Simulation summary

hcp Ge, (0001) surface, film 12.5 angstroms in thickness; PBEsol; mean distance to the nearest neighbour 2.896 Å; distance between the film's outermost nuclei 9.789 Å; shortest distance between two atoms 2.892 Å
rutile (TiO2), (001) surface, film 7.4 angstroms in thickness; PBE; mean distance to the nearest neighbour 1.879 Å; distance between the film's outermost nuclei 5.949 Å; shortest distance between two atoms 1.809 Å
trigonal ordered GaSe0.5S0.5 (P-3m1), sheet, thickness of 3 layers; PBE+D3(BJ); mean distance to the nearest neighbour 2.408 Å; height between the outermost atoms 20.38 Å; mean spacing of the layers 7.831 Å
trigonal Ga2AlAs3 (P3m1), (11-20) surface, film 4.0 angstroms in thickness; PBEsol; mean distance to the nearest neighbour 2.407 Å; distance between the film's outermost nuclei 2.525 Å; shortest distance between two atoms 2.403 Å
CdZn3O4 (P3m1), (11-20) surface, 8.4 Å film; PBE; mean distance to the nearest neighbour 1.975 Å; distance between the film's outermost nuclei 7.379 Å; shortest distance between two atoms 1.875 Å
zincblende ZnO, (110) surface, film 9.8 angstroms in thickness; PBE; mean distance to the nearest neighbour 1.952 Å; distance between the film's outermost nuclei 8.195 Å; shortest distance between two atoms 1.879 Å
GaAl2 (C2/m), (100) surface, 14.1 Å film; PBEsol; mean distance to the nearest neighbour 2.830 Å; distance between the film's outermost nuclei 11.87 Å; shortest distance between two atoms 2.827 Å
monoclinic Al4GeO8 (C2/m), (001) surface, film 7.6 angstroms in thickness; PBE; mean distance to the nearest neighbour 1.797 Å; distance between the film's outermost nuclei 6.787 Å; shortest distance between two atoms 1.730 Å